r²SCAN-L run on Sr2Zn3Al5 (P-4m2) finished: average volume per atom = 21 Å³/atom